First-principles data

[r2SCAN+rVV10] CsNa2LiCl4 (space group Cmcm): field gradient Vzz (Cs) = 4.98 ×10²¹ V/m², field gradient's asymmetry (Cs) = 0.53, quadrupole coupling size (Cs) = 0.413 MHz, highest NQR line (Cs) = 0.086 MHz, field gradient Vzz (Na) = 0.24 ×10²¹ V/m², field gradient's asymmetry (Na) = 0.12
[r2SCAN+rVV10] PbSe2 (space group I4/mcm): mean Bader basin volume (Pb) = 24.4 Å³, mean Bader basin volume (Se) = 27.9 Å³
[r2SCAN+rVV10] Ba2Sn3Bi2 (space group C2/m): unscreened plasma energy of free electrons = 3.81 eV, least unscreened plasma energy over polarisations = 1.99 eV, lowest plasmon = 10.72 eV, plasmonic quality −ε1/ε2 at 633 nm = 0.26, sunlight absorbed by an opaque piece = 41 %, daylight through a 10 nm film = 27 %
[r²SCAN] Y3Ru2Ge4 (space group C2/m): volume = 19.8 Å³ per atom
[r²SCAN] thorium brannerite (ThTi2O6): electron density of states mass = 3.9 m_e, effective density of conduction states at 300 K = 1.9e+20 per cm³, distance to the next conduction band = 0.27 eV, hole mass = 1.5 m_e, hole density of states mass = 4.3 m_e, effective density of valence states at 300 K = 2.2e+20 per cm³
[r2SCAN+rVV10] La7BiSb2N2 (space group I4/mmm): states at the Fermi level per eV per atom of its element (N 2p) = 0.086
[r²SCAN] Ca5Mg4In (space group P4/mmm): absorption of a small sphere in water (400 to 700 nm) = 32 μm²/μm³, absorption of a small sphere in water (700 to 1350 nm) = 7.5 μm²/μm³
[r²SCAN] Ti2Rh5Ge (space group Pbam): electrons per atom (filled shells, Ge 4p) = 2.9, band centre from the Fermi level (filled shells, Ge 4p) = -4.44 eV